Simulation summary

- La6CO5(010) slab (C2/m, #12), 5.5 Å thick film: HSE06 (remark: doubtful: it includes the strain energy of another functional's geometry) γ_surf 1.15 J m⁻²
- Au5CuSn6 (P-31m), (11-20) surface, 7.4 Å film: r2SCAN γ_surf 0.68 J m⁻²
- InBi (Pmmn), (010) surface, 8.5 Å film: r2SCAN (remark: doubtful: it includes the strain energy of another functional's geometry) γ_surf 0.43 J m⁻²
- CsCl-type CsH(110) slab, 15.8 Å thick film: r2SCAN γ_surf 0.20 J m⁻²
- Ti3CoS6 (titanium cobalt sulfide) (R-3, #148), (11-20)-oriented surface, 11.5 Å thick film: HSE06 (remark: doubtful: it includes the strain energy of another functional's geometry) γ_surf 0.57 J m⁻²
- MgMnP (P4/nmm), (100) surface, 7.4 Å film: LDA (remark: doubtful: it includes the strain energy of another functional's geometry) γ_surf 1.67 J m⁻²
- V-Mo compound VMo (Fd-3m, #227), (110)-oriented surface, 8.6 Å thick film: r²SCAN+D3(BJ)-ATM γ_surf 3.17 J m⁻²
- Sr2CeO4 (strontium cerium oxide) (Pbam, #55), (010)-oriented surface, 10.3 Å thick film: r2SCAN γ_surf 0.96 J m⁻²
- KInSe (potassium indium selenide) (Cmcm, #63), (110)-oriented surface, 11.8 Å thick film: HSE06 (remark: doubtful: it includes the strain energy of another functional's geometry) γ_surf 0.52 J m⁻²
- Ba4TeI4(001) slab (C2/m, #12), 10.3 Å thick film: r2SCAN γ_surf 0.14 J m⁻²
- CaLaSi2 (Cmcm), (001) surface, 6.6 Å film: MACE-MPA-0 (machine-learned potential) γ_surf 0.92 J m⁻²
- Ru-Rh-Ni compound Ru4RhNi (P3m1, #156), (11-20)-oriented surface, 8.0 Å thick film: PET-OMat-S (machine-learned potential) γ_surf 2.87 J m⁻²
- InGa2N2As (Imm2), (100) surface, 5.2 Å film: MS-B86bl (remark: doubtful: it includes the strain energy of another functional's geometry) γ_surf 0.70 J m⁻²
- Ba-Sr-Ca compound BaSr4Ca8 (C2/m, #12), (100)-oriented surface, 18.9 Å thick film: HSE06 (remark: doubtful: it includes the strain energy of another functional's geometry) γ_surf 0.49 J m⁻²
- alpha-PbO2-type MgF2(010) slab, 5.6 Å thick film: WC (remark: doubtful: it includes the strain energy of another functional's geometry) γ_surf 0.87 J m⁻²
- Li2ZrO3 (Cmmm), (100) surface, 6.3 Å film: rigid-ion Morse (force field) γ_surf 1.50 J m⁻²
- BaZnBiSb (I4/mmm), (100) surface, 4.5 Å film: PBEsol γ_surf 0.53 J m⁻²
- CsMnBiCl6 (cesium manganese bismuth chloride) (P312, #149), (11-20)-oriented surface, 10.2 Å thick film: r2SCAN γ_surf 0.19 J m⁻²
- GdNbO4 (I41/a), (101) surface, 14.2 Å film: PET-OMat-S (machine-learned potential) γ_surf 0.93 J m⁻²
- orthorhombic EuI2(010) slab (Pbca, #61), 14.8 Å thick film: PBEsol γ_surf 0.21 J m⁻²
- Cs2PoI6(111) slab (Fm-3m, #225), 13.5 Å thick film: HSE06 γ_surf 0.04 J m⁻²
- Ru-Rh compound Ru5Rh (R32, #155), (10-10)-oriented surface, 5.4 Å thick film: PBEsol γ_surf 3.69 J m⁻²
- Na-Bi compound Na3Bi (P-3c1, #165), (10-11)-oriented surface, 10.3 Å thick film: r2SCAN γ_surf 0.46 J m⁻²
- Ca-Ag-Ga compound CaAg2Ga2 (P4/nmm, #129), (100)-oriented surface, 4.3 Å thick film: r2SCAN (remark: doubtful: it includes the strain energy of another functional's geometry) γ_surf 0.90 J m⁻²
- La-Cu-Ga compound LaCuGa (P-62m, #189), (10-10)-oriented surface, 6.1 Å thick film: HSE06 (remark: doubtful: it includes the strain energy of another functional's geometry) γ_surf 1.07 J m⁻²
- CaZnSbH(11-20) slab (R-3m, #166), 10.8 Å thick film: PBEsol γ_surf 0.56 J m⁻²
- CaVB4 (calcium vanadium boride) (P6/mmm, #191), (11-20)-oriented surface, 7.6 Å thick film: BEEF-vdW (remark: doubtful: it includes the strain energy of another functional's geometry) γ_surf 2.25 J m⁻²
- Ca-Ni-Sn compound CaNi4Sn6 (I-42m, #121), (001)-oriented surface, 9.4 Å thick film: PBEsol γ_surf 0.66 J m⁻²
- ordered LiBa0.5Sr0.5Bi(11-20) slab (P-3m1, #164), 9.9 Å thick film: BEEF-vdW (remark: doubtful: it includes the strain energy of another functional's geometry) γ_surf 0.56 J m⁻²
- La8Al2Ge (C2/m), (001) surface, 13.4 Å film: LDA (remark: doubtful: it includes the strain energy of another functional's geometry) γ_surf 1.00 J m⁻²
- AgPSe(100) slab (Pnma, #62), 12.3 Å thick film: PBEsol γ_surf 0.23 J m⁻²
- Rh-Pt compound RhPt5 (P4/mmm, #123), (110)-oriented surface, 7.8 Å thick film: r2SCAN γ_surf 2.14 J m⁻²